Q: What does r2SCAN on HSE06 geometries give for the Y(Zr)–Sc(Hf) center in ordered Hf₀.₅Zr₀.₅O₂ (Pc, No. 7) (polar orthorhombic phase, Hf and Zr in alternate (001) planes, charge -1, spin 1/2, about C1 symmetry, nucleus: Sc with 7 O at 2.11 to 2.33 Å, part of the defect, 2.12 Å from the atom with the most spin) (remark: transition-metal guests' couplings missed their lab check; this charge is never the stable one)?
A: The isotropic ⁴⁵Sc hyperfine coupling a is -17.0 MHz and the axial ⁴⁵Sc hyperfine coupling b (A∥ = a + 2b) is 0.10 MHz.